Calculations on Ga5N3As2 (No. 160) (in the unit cell of Ga5N3P2) with MVS yield a theoretical bandgap energy of 0.00 eV.

Calculations on NbMo7 (No. 123) (shear strain of +3.6% between the [100] and [001] directions) with SCAN yield an average DOS within approximately ±0.2 eV of the Fermi level of 0.498 states/eV per atom.